Cs2AgGdBr6 (Fm-3m, No. 225), element: Br / r2SCAN meta-GGA / electric field gradient Vzz at the Br site 12.97 10²¹ V/m² / EFG asymmetry parameter η at Br 0.00 / CQ(⁷⁹Br) 96.80 MHz / ν_NQR(⁷⁹Br) 48.4 MHz